Q: What does r²SCAN give for thallium incorporated on the indium sublattice (Tl$_\text{In}$) (site 2 of 2) in Y$_2$ScIn$_3$Se$_6$ (C2/m) (1-in-12 replacement)?
A: The theoretical largest gap near E$_F$ is 0.827 eV and the theoretical electronic gap between occupied and empty levels is 0.827 eV.

Q: What does HISS give for the (100) surface of NaNpCO5 (Pmn21) (4.9 Å film)?
A: The conduction band minimum below the vacuum level is 1.89 eV.

Task: estimate the r²SCAN result for AuAsTe (C2/m).
Answer: volume per atom 25.6 A^3/atom

Q: What does HSE06 give for the (100) surface of AuSnBi$_2$ (Pmmn) (film thickness 5.9 Å) (remark: doubtful: it includes the strain energy of another functional's geometry)?
A: The specific surface energy is 0.40 J/m^2.

Task: estimate the PBEsol result for CrMo$_3$C$_2$N$_2$ (P3m1).
Answer: volume per atom 9.5 A^3/atom

Q: What does r2SCAN+SOC give for Nb$_2$PtAl$_3$ (P6$_3$/mmc) (remark: doubtful: it includes the strain energy of another functional's geometry)?
A: The formation energy per atom is -0.77 eV/atom.

Task: estimate the r²SCAN result for phosphorus incorporated on the tellurium sublattice (P$_\text{Te}$) in Mg$_3$HgTe$_4$ (P-43m) (1-in-16 replacement).
Answer: energy of substitution 1.98 eV

Task: estimate the MS0 result for a neutral Al-on-Ga antisite (site 4 of 4) in InGa4AlP6 (Pmm2) (24-atom cell, from the pure elements) (remark: doubtful: it includes the strain energy of another functional's geometry).
Answer: E$_f$ -0.74 eV